Computed values

Q: What does r2SCAN give for Mg2Rh5B2As (space group P4/mbm)?
A: The Fermi-level density of states is 0.39 per eV per atom.

Q: What does r2SCAN+rVV10 give for hexagonal W<sub>2</sub>MoS<sub>6</sub> (space group P-6m2, hexagonal)?
A: The splitting of the top two valence bands is 0.08 eV.